r2SCAN+rVV10 gives Ta<sub>4</sub>Ni<sub>3</sub> (P6/mmm, #191) an elongation of the equilibrium crystal habit of 1, a degree of flatness of the equilibrium particle shape of 1.1, a mean specific surface energy of the Wulff polyhedron of 2.98 J m⁻², an energy of formation for a particle 5 nanometres in size of 0.117 eV atom⁻¹ and a sphericity of the equilibrium crystal shape of 0.97. DFT (r2SCAN) predicts that Zr<sub>8</sub>C<sub>5</sub> (R-3m, #166) has an elongation of the equilibrium crystal habit of 1, a degree of flatness of the equilibrium particle shape of 1.1, a mean specific surface energy of the Wulff polyhedron of 1.92 J m⁻² and an energy of formation for a particle 5 nanometres in size of -0.559 eV atom⁻¹. r2SCAN+rVV10 predicts that In<sub>2</sub>SbTe (I4<sub>1</sub>/amd, #141) has an elongation of the equilibrium crystal habit of 1, a degree of flatness of the equilibrium particle shape of 1.02, a mean specific surface energy of the Wulff polyhedron of 0.44 J m⁻², an energy of formation for a particle 5 nanometres in size of -0.149 eV atom⁻¹ and a contribution of {001} to the surface area of the equilibrium crystal shape (ECS) of 25.6 %. DFT (r2SCAN) predicts that CaAl<sub>4</sub>O<sub>7</sub> (calcium dialuminate) (C2/c, #15) (remark: with most of the surface rearranged) has an elongation of the equilibrium crystal habit of 1.17, a degree of flatness of the equilibrium particle shape of 1.489, a percentage area of the main crystallographic form in the equilibrium habit of 29 %, a mean specific surface energy of the Wulff polyhedron of 1.31 J m⁻², an energy of formation for a particle 5 nanometres in size of -3.181 eV atom⁻¹ and a sphericity of the equilibrium crystal shape of 0.90.